First-principles data

the gas-phase ion-pair formation e⁻ + CH2SiH3 → SiH3CH⁺ (rearranged) + H⁻ + e⁻, parent molecule: silylmethyl radical | CCSD(T)//ωB97X-D3(BJ) (remark: not checked against measurements) | thermochemical threshold energy at 0 K 10.40 eV
self-trapped holes (a peroxide at charge +2) in amorphous InGaZnO4 of low density (5.53 g/cm³), on atoms within a few Å of an O site at the top of the valence band, originally bonded to Ga at 1.84 Å, Zn at 1.87 Å, Zn at 1.91 Å | DFT (r2SCAN) (remark: a learned potential made the glass; not checked against measurements, and a related check on crystals missed; a single hole may be bound too weakly; one site in one model; the holes would rather be in the valence band) | transition level below conduction band (+2/+1) 1.51 eV | transition level below conduction band (+1/0) 1.52 eV | transition level above valence band (+2/+1) -0.01 eV | transition level above valence band (+1/0) -0.02 eV
baddeleyite-type HfO2, O vacancy paired with Mg at the Hf position, energetically preferred configuration in each charge state | DD-r2SCAN (remark: not checked against measurements) | relaxation volume (charge 0) -1.4 Å³ | slope of the formation energy with tensile biaxial strain in the (001) plane (charge 0) 25 meV/% | slope of the formation energy with tensile strain under uniaxial stress along [100] (charge 0) -15 meV/%
H-terminated Si(001)-(2×1) with a subsurface P neighbour (one atom, just below the reaction site), reaction BH3(g) + H* → BH2* + H2(g) (exchange with a surface group; the two bonds swap partners) at a surface Si atom, surface supercell of 2.36 nm² | HSE06-D3(BJ)//r2SCAN+rVV10 (remark: not checked against measurements; a state may be no true minimum; its electronic state is in doubt) | reaction energy (from the separated reactants to the adsorbed products, before desorption) -0.23 eV
gaseous ZnMe(CH2Ph), name: (benzyl)(methyl)zinc | binary-encounter-Bethe (BEB) theory on Hartree-Fock orbitals with an ωB97M-V threshold (remark: not checked against measurements) | total electron-impact ionization cross section at 50 eV 19.9 Å² | total electron-impact ionization cross section at 70 eV 21.0 Å² | total electron-impact ionization cross section at 100 eV 20.5 Å² | total electron-impact ionization cross section at 200 eV 16.5 Å² | total electron-impact ionization cross section at 500 eV 9.95 Å² | total electron-impact ionization cross section at 1000 eV 6.15 Å²
solution-phase Si-Si bond oxidation of Si(SiH3)F2-SiH3 (Si cluster model, oxidizer: Cl2, solvent: water), microsolvated by 3 additional H2O, c(etchant) = 1 mol/L, oxidation in multiple steps | DLPNO-CCSD(T)/CBS//B3LYP-D4 plus ωB97M-V/SMD solvation (remark: this method missed its lab check) | Gibbs energy barrier at 25 °C (largest rise from the reactants or any minimum reached first) 81.1 kJ/mol | log10 of the Eyring rate per bond in s⁻¹ (25 °C, 1 mol/L of etchant) -1.4
amorphous oxide with a metal composition of In:Ga:Zn = 1:3:2, O atom (bonded to 2 In and 2 Ga; 3.36 Å from the defect) at an O vacancy holding one H (charge -1; as H on metal; the missing O was bonded to 2 In, 1 Ga and 1 Zn; nearest metals In at 2.0 Å, In at 2.2 Å, Ga at 2.2 Å, Zn at 2.3 Å and Ga at 3.5 Å) | DFT (r2SCAN) (remark: not checked against measurements; a learned potential made the glass; metals trap two of the electrons, and in HSE06 such forms are almost never as stable as charge +1; without the cell's charged background, about 0.2 eV higher per unit of positive charge; with the core hole its sign may differ) | initial-state O 1s binding-energy shift (relative to its element's mean in the defect-free film) 0.46 eV | initial-state O 1s binding-energy shift (relative to the same atom without the defect) 0.04 eV
Al_Zr substitutional defect in amorphous Ni50Zr50, mean of the per-site values | DFT (r2SCAN) (remark: not checked against measurements; a learned potential made the glass; only 2 sites gave a value; sites were chosen for an easy hop of the host's atom) | barrier to hop into a neighbouring Zr vacancy 0.31 eV
unpassivated AlN(10-10) surface, etch step *NH + HBr(g) → Br (on 1 Al) + *NH-H (HBr splitting its H-Br bond; once the site has reacted with 1 HBr), in-plane cell area of 0.93 nm² | transition-state theory on r2SCAN+rVV10 (remark: not checked against measurements) | log10 of the rate constant of crossing the barrier in s⁻¹ (from the adsorbed state, 25 °C) 7.2 | log10 of the rate constant of crossing the barrier in s⁻¹ (from the adsorbed state, 250 °C) 9.4 | log10 of the rate constant of crossing the barrier in s⁻¹ (from the adsorbed state, 600 °C) 10.6
clean GaAs(110), reaction PH3(g) → PH2* + H* (dissociative adsorption; PH2 goes to the Ga atom and H to the As atom) at two bonded surface atoms (bare Ga and bare As), 1.35 nm² cell | r2SCAN+rVV10 (remark: not checked against measurements) | adsorption energy before reaction (negative if bound) -0.82 eV | reaction energy (from the separated reactants to the product) -0.56 eV
the gas-phase abstraction Pt(MeCp)(CH3)3 + H → Pt(MeCp)(CH2)(CH3)2 + H2 | ωB97X-D3(BJ) | Hirshfeld charge on the Pt in the first product 0.49 e | H-H distance (new bond in the second product) 0.76 Å | H-H Mayer bond order (new bond in the second product) 1.00
MoI(ads) → Mo(ads) + I(ads) on Si-covered Mo(110) (14.3 Si atoms/nm²), A = 1.12 nm² | r2SCAN+rVV10//rev-vdW-DF2 (remark: the same calculation in rev-vdW-DF2 missed its lab check on clean surfaces' barriers; the surface itself rearranges; an adsorbed state may be short-lived; the layer rearranges into a higher form than its reference, and a lower one may exist) | activation barrier from the adsorbed reactant 0.26 eV
polar orthorhombic (Pca21) ZrO2, (011) film at +3% biaxial strain, single domain, axis 1 the long one and 3 along the polarization as counted from fluorite | DFT (PBEsol) (remark: not checked against measurements) | elastic constant C11 194 GPa | elastic constant C22 324 GPa | elastic constant C33 330 GPa | elastic constant C23 98 GPa | elastic constant C13 44 GPa | elastic constant C12 67 GPa
oxygen-deficient Zn-doped rutile TiO2 (1 Ti-site Zn and 1 O vacancy in 12 f.u.), lowest-energy configuration found, zero stress, space group Pm, axes of the ideal rutile cell with a ≤ b | DFT-LDA (remark: not checked against measurements) | lattice constant a 4.564 Å | lattice constant b 4.564 Å | lattice constant c 2.931 Å | volume per formula unit 30.52 Å³ | largest deviation of a cell angle from 90° 1.1 degrees
elementary step RuCl2(CO)* + * → RuCl(CO)* + Cl* on Ru(0001) | RPBE//rev-vdW-DF2 (remark: this method puts whole depositions too far uphill) | reaction energy (each species adsorbed separately) -0.93 eV
polar orthorhombic (Pca21) Hf0.5Zr0.5O2 with Ti on 6.25% of the cation sites, clamped to the polar phase's (001) plane at 0% biaxial strain, in its own lowest orientation, one quasi-random Hf15Zr15Ti2O64 cell | DFT-LDA (remark: not checked against measurements) | shortest edge of the pseudocubic cell 4.976 Å | middle edge of the pseudocubic cell 4.998 Å | longest edge of the pseudocubic cell 5.185 Å
amorphous In-Zn mixed oxide with a molar In-to-Zn ratio of 1:5, Zn atom (bonded to 4 O; 3.27 Å from the defect) at an O vacancy (charge +2; the missing O was bonded to 4 Zn; nearest metals Zn at 1.9 Å, Zn at 2.3 Å, Zn at 2.3 Å, Zn at 2.6 Å and Zn at 3.1 Å) | DFT (r2SCAN) (remark: such values missed their lab check; a learned potential made the glass) | quadrupole coupling C_Q of ⁶⁷Zn -15.8 MHz | field-gradient asymmetry η 0.53
amorphous In-Ga-Zn oxide (In:Ga:Zn = 10:1:1), In atom (bonded to 4 O; 3.08 Å from the defect) at an O vacancy holding one H (charge +1; as H on metal; the missing O was bonded to 3 In; nearest metals In at 2.0 Å, In at 2.3 Å, In at 2.4 Å, In at 3.1 Å and In at 3.6 Å) | DFT (r2SCAN) (remark: not checked against measurements; a learned potential made the glass; without the cell's charged background, about 0.2 eV higher per unit of positive charge; with the core hole its sign may differ) | initial-state In 1s binding-energy shift (relative to its element's mean in the defect-free film) 0.64 eV | initial-state In 1s binding-energy shift (relative to the same atom without the defect) 0.01 eV
SiH3N(CH3)2* on Si-terminated t-MoSi2(112) | r2SCAN+rVV10//rev-vdW-DF2 (remark: the same calculation in rev-vdW-DF2 missed its lab check) | adsorption energy (negative if bound) -1.38 eV | formation energy (against CH4(g), NH3(g), SiH4(g) and H2(g)) 0.48 eV
gas-phase dissociative electron attachment e⁻ + GaMe(O2CH) → Ga(O2CH)⁻ (rearranged) + CH3 | r2SCAN-D4//ωB97X-D3(BJ) (remark: not checked against measurements) | thermochemical threshold energy at 0 K 0.85 eV
TiSi2 (Fddd), free-standing 2.98 nm thick (001) film, with a the shortest axis and c the longest, 14 atomic layers, 300 K, current along [100] | RPBE on rescaled r2SCAN geometries (remark: not checked against measurements) | ballistic conductance per width (Fermi level shifted by -0.2 eV) 24.6 G₀/nm | ballistic conductance per width (Fermi level shifted by -0.1 eV) 23.0 G₀/nm | ballistic conductance per width (Fermi level shifted by +0.1 eV) 21.7 G₀/nm | ballistic conductance per width (Fermi level shifted by +0.2 eV) 22.3 G₀/nm
gaseous AgMe, name: methylsilver | ωB97M-V//ωB97X-D3(BJ) | C 2p share of the orbital emptied by vertical ionization 58 % | Ag 5s share of the orbital emptied by vertical ionization 26 % | Ag 4d share of the orbital emptied by vertical ionization 9 % | root-mean-square radius of the orbital emptied by vertical ionization 1.6 Å
α-Si3N4 (P31c, no. 159), Fe at the Si position, Wyckoff position 6c, coordinated by 4 N at an average distance of 1.74 Å | hybrid DFT (HSE06) | distance from the Fe atom to its nearest neighbour, N (charge -2) 1.93 Å | displacement of the Fe atom from the lattice site (charge -2) 0.08 Å
gas-phase dissociation AlMe2(O2CH)⁺ → AlMe2 + O2CH⁺ (rearranged) | ωB97M-V//ωB97X-D3(BJ) (remark: not checked against measurements) | dissociation energy at 0 K 4.48 eV
CaCu4In (F-43m), r2SCAN structure | hybrid DFT (HSE06) | product ρλ of resistivity and mean free path (constant mean free path) 11.4 ×10⁻¹⁶ Ω m²
SbO2⁻ + Br dissociation channel of electron attachment to an isolated SbO2Br molecule | ωB97M-V//ωB97X-D3(BJ) (remark: not checked against measurements) | thermochemical threshold energy at 0 K -1.63 eV
gaseous GaH3(PMe3), name: trihydrido(trimethylphosphine)gallium | binary-encounter-Bethe (BEB) theory on Hartree-Fock orbitals with an ωB97M-V threshold (remark: not checked against measurements) | total electron-impact ionization cross section at 10 eV 0.290 Å² | total electron-impact ionization cross section at 12 eV 1.44 Å² | total electron-impact ionization cross section at 15 eV 3.12 Å² | total electron-impact ionization cross section at 20 eV 6.72 Å² | total electron-impact ionization cross section at 30 eV 11.9 Å² | total electron-impact ionization cross section at 50 eV 15.9 Å²
amorphous Ga-Zn mixed oxide with a molar Ga-to-Zn ratio of 1:2, O atom (bonded to 1 Ga and 3 Zn; 2.92 Å from the defect) at interstitial H (charge -1; as a hydroxyl; nearest metals Zn at 2.3 Å, Zn at 2.4 Å, Ga at 2.6 Å, Ga at 2.6 Å and Ga at 2.9 Å) | LAK on r2SCAN geometries (remark: such values missed their lab check; a learned potential made the glass; metals trap two of the electrons, and in HSE06 such forms are almost never as stable as charge +1) | quadrupole coupling C_Q of ¹⁷O -2.65 MHz
amorphous In-Ga mixed oxide with a molar In-to-Ga ratio of 1:5, O atom (bonded to 2 In and 1 Ga; 3.49 Å from the defect) at an O vacancy (charge 0; the missing O was bonded to 2 In and 2 Ga; nearest metals In at 2.0 Å, In at 2.0 Å, Ga at 2.1 Å, Ga at 2.5 Å and Ga at 3.1 Å) | DFT (r2SCAN) (remark: such values missed their lab check; a learned potential made the glass) | quadrupole coupling C_Q of ¹⁷O 5.13 MHz | field-gradient asymmetry η 0.37
OH-terminated amorphous SiO2 (4.1 OH nm⁻²), reaction O-H* + WCl5 → O-WCl4* + HCl at a full inhibitor layer of bis(dimethylamino)dimethylsilane (bound by SiMe2(NMe2)2 + H* → SiC4H12N* + C2H7N; 2.1 per nm²), supercell area of 1.45 nm² | HSE06-D3(BJ)//r2SCAN+rVV10 (remark: not checked against measurements; one patch of a glass that a learned potential made; the slab has a lower form) | reaction energy (from the separated reactants to the adsorbed products) -0.13 eV | reaction energy (from the separated reactants to the separated products) 0.17 eV
OH-terminated amorphous TiO2 (4.1 OH nm⁻²), HfCl4 adsorbed on a full inhibitor layer of (dimethylamino)trimethylsilane (bound by SiMe3(NMe2) + H* → SiC3H9* + C2H7N; 3.4 per nm²), less one molecule per cell,, supercell area of 1.46 nm² | transition-state theory on ωB97M-V//r2SCAN+rVV10 (remark: not checked against measurements; one patch of a glass that a learned potential made; with estimated vibrations) | Arrhenius activation energy of molecular desorption (250 °C) 1.97 eV | log10 of the rate constant of molecular desorption in s⁻¹ (150 °C) -5.0 | log10 of the rate constant of molecular desorption in s⁻¹ (250 °C) -0.5 | log10 of the rate constant of molecular desorption in s⁻¹ (350 °C) 2.5
GaAs (space group F-43m) doped with 3.4×10²⁰ cm⁻³ Be occupying 1.56% of the Ga sublattice, periodically repeated neutral dopants, lattice constants fixed at the undoped r2SCAN values, no SOC | TASK on r2SCAN geometries (remark: the same calculation in HSE06 missed its lab check) | calculated change in the band gap on doping (between the host-like band edges) 0.008 eV